Calculated properties

Ag4In2SnSb in Pm by HSE06 => theoretical VBM–CBM gap 0.00 eV
ordered K0.2Na0.8Cl in Immm by HSE06 => theoretical VBM–CBM gap 6.30 eV
CuGaF4 in P-43m, pressure: 4 GPa by WC => electronic density of states near the Fermi level (within about 0.2 eV) 1.317 states/eV per atom
Y2S3 in P21/m, constrained to the Bi2S3 lattice by PBEsol => Hill shear modulus 18.53 GPa, modulus of elasticity (Hill average) 42.99 GPa, VRH Poisson's ratio 0.160, aggregate compressional wave velocity VP 3.760 km/s, vt (polycrystal) 2.392 km/s
UAu2 in Cmmm, biaxial ε∥ = +2%, (001) plane by LDA => theoretical VBM–CBM gap 0.00 eV
Li3In in I4/mmm, on the lattice of Pd3In by rev-vdW-DF2 => stiffness matrix element C44 41.12 GPa
PuOI in P4/nmm by r²SCAN+D3(BJ) => ΔHf -2.83 eV atom⁻¹
AlB2 in P6/mmm, +3% uniaxial strain parallel to [11-20] by r²SCAN+rVV10 => volume 8.7 Å³ per atom
TaRhAu in I4mm by TPSS => electronic density of states near the Fermi level (within about 0.2 eV) 0.590 states/eV per atom, ⟨vF⟩ 3.556 10⁵ m/s
inverse perovskite La3InN by PBEsol (remark: without LO-TO splitting) => highest Γ-point phonon frequency 313 1/cm
Mn4Co3Fe in P4/mmm by MEAM (force field) (remark: without LO-TO splitting) => highest Γ-point phonon frequency 247 1/cm
CrP2 in P-6m2 by LDA => Hill shear modulus 84.25 GPa, modulus of elasticity (Hill average) 214.2 GPa, stiffness matrix element C11 199.7 GPa, stiffness matrix element C12 96.10 GPa, stiffness matrix element C13 102.5 GPa, stiffness matrix element C33 515.4 GPa